DFT results

rev-vdW-DF2//r2SCAN+rVV10 run on amorphous HfO2 with 6.7 OH per nm², inhibitor layer of CF3C2H4SH (bound by CF3C2H4SH + OH* → C3H4SF3* + H2O), 1.19 nm² cell (remark: r2SCAN+rVV10 missed its lab check on layers' densities and losses; one patch of a glass that a learned potential made) finished: saturation density of molecules, until sites are exhausted or further molecules bind over 0.5 eV more weakly than the first = 3.3 molecules per nm²
transition-state theory on r2SCAN+rVV10 run on methylated amorphous SiO₂ with 2.8 × 10¹⁴ Si-CH₃/cm² and 1.4 × 10¹⁴ OH/cm² (SiOCH model), reaction O-H* + Mn(iPr-amd)2 → O-Mn(iPr-amd)* + HiPr-amd (Mn(iPr-amd)2 = bis(N,N'-diisopropylacetamidinato)manganese) at a full inhibitor layer of (dimethylamino)trimethylsilane (bound by SiMe3(NMe2) + H* → SiC3H9* + C2H7N; 0.7 per nm²), cell footprint 1.45 nm², gas pressure set to 10 Pa (remark: not checked against measurements; from a constrained structure, not a true saddle; one patch of a glass that a learned potential made; the product can fall back, so it assumes a further step that takes 1 s; the slab may have a lower form; with estimated vibrations) finished: log10 of net reaction events per site per second at 150 °C, disregarding competing reactions = -0.5, log10 of net reaction events per site per second at 250 °C, disregarding competing reactions = -1.0, log10 of net reaction events per site per second at 350 °C, disregarding competing reactions = -1.8
transition-state theory on optB88-vdW//r2SCAN+rVV10 run on bare TiN(100) surface, reaction [C2H5O]* + Mo(cht)(CO)3 → [C2H5O]Mo(cht)(CO)2* + CO (Mo(cht)(CO)3 = tricarbonyl(cycloheptatriene)molybdenum) at a full inhibitor layer of ethanol (bound by EtOH → C2H5O* + ½ H2; 6.7 per nm²), less one molecule per cell,, cell footprint 1.78 nm², gas pressure set to 10 Pa (remark: not checked against measurements; a spectator ligand has slipped on or left its metal; its electronic state is in doubt; no saddle was found; the products lie above the transition state; with estimated vibrations) finished: log10 of net reaction events per site per second at 150 °C, disregarding competing reactions = -19.5, log10 of net reaction events per site per second at 250 °C, disregarding competing reactions = -15.7, log10 of net reaction events per site per second at 350 °C, disregarding competing reactions = -13.1
transition-state theory on optB88-vdW//r2SCAN+rVV10 run on bare W(110), reaction C3H7O* + H2 → iPrOH + H* at a full inhibitor layer of isopropanol (bound by iPrOH → C3H7O* + ½ H2; 4.0 per nm²), 1.48 nm² cell, gas at 10 Pa (remark: r2SCAN+rVV10 missed its lab check on layers' densities and losses; a barrierless path may exist; a higher saddle may lie on the way) finished: log10(k_rev/s⁻¹) at 250 °C = 12.4, log10 of the probability of reaction per gas-surface collision at 250 °C = -7.5
transition-state theory on r2SCAN+rVV10 run on clean (0001) surface of ruthenium, tetrakis(dimethylamido)hafnium adsorbed on a full inhibitor layer of 1,3-diisopropylimidazol-2-ylidene (bound by IiPr → C9H15N2* + ½ H2; 1.9 per nm²), less one molecule per cell,, 1.57 nm² of surface per supercell (remark: not checked against measurements; it binds more strongly between the inhibitors; rates may be too high at low temperature; with estimated vibrations) finished: Arrhenius activation energy E_a,des for desorption of the intact molecule, T = 250 °C = 1.12 eV, log10 A (s⁻¹), molecular desorption, 250 °C = 19.1, log10 k_des (k_des in s⁻¹) for desorption of the intact molecule at 150 °C = 5.8, log10 k_des (k_des in s⁻¹) for desorption of the intact molecule at 250 °C = 8.3, log10 k_des (k_des in s⁻¹) for desorption of the intact molecule at 350 °C = 10.1
transition-state theory on r2SCAN+rVV10 run on bare Cu(111), reaction [C6H6N]* + AlHMe2 → Me* + [C6H6N]AlHMe (AlHMe2 = hydridodimethylaluminium) at a full inhibitor layer of aniline (bound by aniline → C6H6N* + ½ H2; 5.4 per nm²), 1.48 nm² cell, gas at 10 Pa (remark: not checked against measurements; a lower path may exist; an inhibitor lifts off the surface, over an unknown barrier; from a constrained structure, not a true saddle; includes a rearrangement of the surface; its electronic state is in doubt; the top may be a constrained point on the way into the layer; with estimated vibrations) finished: log10 of the attempt frequency for reaction from the adsorbed state in s⁻¹ at 250 °C = 12.7, lg(k/s⁻¹) for the reaction starting from the adsorbed state, 250 °C = -20.2